Calculations on a (0 0 1)-oriented Ni2Co surface (space group I41/amd) (5.2 Å thin film) with PBEsol yield a surface energy of 2.94 J/m^2.
Calculations on the (0001) surface of Cr3C2 (space group R-3c) (6.8 Å film) with PBEsol yield an E_vac − E_VBM of 5.89 eV.
Calculations on Ni on the Cu site (Ni_Cu) (site 1 of 2) in kesterite-type SnZnCu2Se4 (1-in-8 replacement) with r²SCAN yield a lattice parameter along the a axis of 5.719 Å, a unit-cell parameter c of 11.30 Å, a ⟨dNN⟩ (dopant site, 4-fold coordination) of 2.377 Å and a ΔV/V (per-atom volumes) of -0.065 %.
With HSE06, we obtain for Ru substituting for Fe in D019 Fe3Ga (space group P63/mmc) (1 in 18) (remark: doubtful: it includes the strain energy of another functional's geometry) a substitution energy of -0.55 eV.
With HSE06, we obtain for a (11-20)-oriented ZrHf2C2N surface (space group P-3m1) (6.5 Å thin film) a near-Fermi-level density of states (DOS, window half-width ≈ 0.2 eV) of 0.338 states/eV per atom.
With PBEsol, we obtain for Sc on the Gd site (Sc_Gd) (site 1 of 3) in B-Gd2O3 (1-in-12 replacement) a substitution energy of 0.29 eV.
Calculations on In2Sr2O5 (space group C2/m) with r²SCAN yield an electron band mass of 0.29 m0.
Calculations on Ge on the As site (Ge_As) in In4NPAs2 (space group P-42m) (1-in-8 replacement) with PET-OMat-S (machine-learned potential) yield a substitution energy of 1.10 eV.
Calculations on WTi7O16 (space group P1) with r²SCAN yield a ΔHf of -3.15 eV/atom.
With PBEsol, we obtain for the (001) surface of Sr2NbN3 (space group C2/c) (12.5 Å film) an electron affinity of 2.19 eV.
Calculations on NiRu4V3 (space group I4/mmm) with PBEsol yield a B0 of 273 GPa.
Calculations on GaAl2ZnTi2 (space group P2/m) with r²SCAN yield a volume per atom of 15.4 Å3/atom.
Calculations on Al3CuIr2Ru2 (space group R-3m) with LDA yield a near-Fermi-level density of states (DOS, window half-width ≈ 0.2 eV) of 0.678 states/eV per atom.
Calculations on a neutral Na antisite on the La site (Na_La) in LaSr2NaS4 (space group P2/m) (supercell size: 32 atoms) with HSE06 (remark: doubtful: the moment doesn't fit the electron count, so bands are partly filled on this k-mesh) yield a computed largest energy gap near the Fermi level of 2.415 eV, a computed energy of the lowest unoccupied state relative to the highest occupied state of 0.000 eV, a cell spin magnetic moment of 1.004 μB and a largest single-site spin moment (m_max) of 0.255 μB.
Calculations on Ba2Sr2Ge2AsSe7 (space group P1) (far pair) with OFR2 yield a computed largest energy gap near the Fermi level of 0.308 eV and a computed energy of the lowest unoccupied state relative to the highest occupied state of 0.308 eV.
With DD-r2SCANH, we obtain for a neutral Ga monovacancy (V_Ga) in Ga2BaB2O7 (space group Cmcm) (supercell size: 24 atoms) (remark: doubtful) a computed largest energy gap near the Fermi level of 2.674 eV and a computed energy of the lowest unoccupied state relative to the highest occupied state of 2.674 eV.